Computed values

[MACE-MPA-0 (machine-learned potential)] Ga2Al2PAs3 in R3m, (11-20) surface, 3.9 Å film: surface formation energy = 0.6 J m⁻²
[DFT (PBE)] TiNbAl₆ in C2/m, V_{Al}× (next to 8 Al, 1 Nb and 3 Ti), 24 atoms per supercell: DOS within ~0.4 eV of EF = 0.498 states/eV per atom
[r2SCAN meta-GGA] CrBr3 in R-3, neutral Cr vacancy, 32-atom cell: net spin magnetisation per cell = 18 μ_B, largest atomic spin magnetic moment = 3.033 μ_B
[GFN1-xTB (tight binding)] NbW₃Se₈ in Pmm2: DOS within ~0.4 eV of EF = 0.302 states/eV per atom
[DFT (PBEsol)] Ni₂InBi in Pmn2₁, (1 0 0) slab, slab thickness = 8.1 Å: E_vac − EF = 4.3 eV
[DFT (PBE)] Ga₃SbTe₆, nanosheet: average nearest-neighbor distance = 2.687 Å, thickness between the outermost atoms = 8.451 Å, unit cell dimension a = 4.200 Å, unit-cell edge length b = 6.974 Å, mean nearest-neighbour (NN) distance of gallium for a coordination number of 6 = 3.002 Å
[DFT (PBE)] calcium fluoride (CaF₂) in I4/mmm, Sc_{Ca}, +1% (001) epitaxial strain, dopant fraction 1/8: unit cell dimension a = 3.939 Å, lattice constant c = 5.427 Å, average of the 8 shortest interatomic distances from the doping site = 2.346 Å, relative change in mean atomic volume = -1.082 %
[GFN1-xTB (tight binding)] Sn5Si3 in P-43m: highest Γ-point phonon frequency of the simulation cell = 354.4 1/cm, mixing energy relative to Si and Sn in the Fd-3m structure = 147.5 meV per atom